DFT results

## AuNbTiHf in P4mm
DFT (r2SCAN) results
CIELAB lightness L*: 79
colour parameter a*: 2
CIELAB b*: 5
C* (CIELAB color): 5

## CuPd2Hf in P4/mmm
DFT (r2SCAN) results
CIELAB lightness L*: 76
colour parameter a*: -6
CIELAB b*: 6
C* (CIELAB color): 9